Within DD-PBE0 + transition-state theory with r2SCAN prefactors, V_O defect in amorphous In-Ga-Zn oxide, In/Ga/Zn = 3/2/1 (model 6 (174 atoms/cell)) (remark: a learned potential made the glass; not checked against measurements) is found to have an Arrhenius Ea of defect diffusivity D, charge +2, 100–400 °C of 1.54 eV and an Arrhenius pre-exponential of the diffusivity as log10(D0 in cm²/s), q = +2, T = 100–400 °C of 0.9.

The band of the antisymmetric Si-N stretch of N bonded to Hf and two Si (one mode per cell) at the reacting site after the step N-H* + Hf(OMe)4 → N-Hf(OMe)3* + MeOH on β-Si3N4(0001) surface terminated with 6.0 NH2 and 6.0 NH per nm² (cell covering 1.5 square nanometres) was studied in PBEsol (remark: not checked against measurements; the product may have lower forms; rough, from few k-points), where its per-cell infrared absorption intensity summed over x and y in the surface plane equals 820 km/mol.

Within RPBE on r2SCAN+rVV10 geometries, one K atom on free-standing monolayer h-BN with a six-atom hole (one ring) (remark: not checked against measurements; the saddle is unconfirmed; leaving the opening costs more) is found to have a through-sheet diffusion barrier from where the atom lands of 0.00 eV.

Within LAK ΔSCF on r2SCAN geometries, an In atom (neighbours O at 2.08, 2.14, 2.21 and 2.30 Å; H at 1.73 Å; nearest metal Zn at 3.23 Å; 1.73 Å from the defect) at interstitial H (charge -1; as H on metal; nearest metals In at 1.7 Å, Ga at 1.9 Å, Ga at 2.9 Å, In at 3.4 Å and In at 3.5 Å) in InGaZnO4 with an amorphous structure (remark: not checked against measurements; a learned potential made the glass; usually not the lowest form at this charge; without the cell's charged background, about 0.2 eV higher per unit of positive charge) is found to have an indium 3d core-level binding energy minus its mean value in the film without defects of 0.16 eV.

Within r2SCAN+rVV10, N2H4 on Ta-ended bare θ-TaN(0001) (molecular adsorbate, areal density 1.12 nm⁻²) (remark: the surface is metastable, as it has a lower form; at best metastable, as a reacted form is lower in r2SCAN+rVV10) is found to have a deformation energy of the surface of 0.14 eV, an adsorbate strain energy (distortion/interaction analysis) of 0.30 eV, an interaction energy between the distorted adsorbate and distorted surface of -2.51 eV, a nonlocal dispersion component of E_ads of -0.30 eV, an adsorption ΔZPE of 0.07 eV and a highest harmonic vibrational frequency of the adsorbate of 3450 1/cm.

An O atom (bonded to 1 In and 2 Ga; 3.56 Å from the defect) at an O vacancy (charge 0; the missing O was bonded to 1 In and 2 Ga; nearest metals In at 1.6 Å, Ga at 1.7 Å, Ga at 2.9 Å, In at 3.1 Å and Zn at 3.4 Å) in a-InGaZnO (In:Ga:Zn = 1:2:1) was studied in r2SCAN (remark: such values missed their lab check; a learned potential made the glass; includes a lasting rearrangement of the glass), where its ¹⁷O quadrupolar coupling constant C_Q equals 5.00 MHz and its quadrupolar asymmetry parameter ηQ equals 0.19.

decomposition of surface-bound SiClOH to OH* and SiCl* on Ru/Si-terminated CsCl-type RuSi (110) was studied in optB88-vdW//rev-vdW-DF2 (remark: not checked against measurements), where its ΔE_rxn (species adsorbed separately) equals 0.71 eV.

Within PBE0-D3(BJ)//ωB97X-D3(BJ), the gas-phase dissociative ionization e⁻ + MgEtCl → MgCl⁺ + C2H5 + 2 e⁻ (remark: not checked against measurements) is found to have a thermochemical threshold at 0 K of 10.07 eV.

Within LAK on r2SCAN geometries, a Zn atom (bonded to 4 O; 2.62 Å from the defect) at an O vacancy holding two H (charge +2; as one H on metal and a hydroxyl; the missing O was bonded to 2 Ga and 1 Zn; nearest metals Ga at 1.8 Å, Zn at 1.9 Å, Ga at 2.0 Å, Ga at 3.2 Å and Ga at 3.4 Å) in a-InGaZnO (In:Ga:Zn = 1:1:4) (remark: such values missed their lab check; a learned potential made the glass) is found to have a zinc-67 quadrupolar coupling C_Q of 19.8 MHz.

the surface reaction CoCl(ads) + H(ads) → Co(ads) + HCl(ads) on Co/Si-terminated CoSi2(110) was studied in r2SCAN+rVV10//rev-vdW-DF2 (remark: the same calculation in rev-vdW-DF2 missed its lab check), where its energy barrier measured from the isolated adsorbed reactants equals 0.93 eV.

Within rev-vdW-DF2 with HSE06 band edges, the W interstitial in o-HfO2 in Pca21 (each chemical potential set to the energy per atom of the pure element) (remark: a lower state may be missing; not checked against measurements) is found to have a midgap formation energy of 6.42 eV and a favoured charge state with the Fermi energy at the middle of the band gap of 2 e.

Within r2SCAN + T-matrix and Boltzmann transport, Ga replacing Mg in cubic MgO in Fm-3m (net charge +1 per defect, number density 1 x 10^20/cm^3, scattering by free charge carriers excluded) (remark: this method missed its lab check on dopants that give free carriers; the defect's scattering is probably a little low) is found to have an average inverse phonon lifetime due to defects at 2 THz of 0.35 ns⁻¹, an average inverse phonon lifetime due to defects at 3 THz of 2.3 ns⁻¹, an average inverse phonon lifetime due to defects at 4 THz of 13 ns⁻¹, an average inverse phonon lifetime due to defects at 6 THz of 170 ns⁻¹, an average inverse phonon lifetime due to defects at 8 THz of 59 ns⁻¹ and an average inverse phonon lifetime due to defects at 12 THz of 74 ns⁻¹.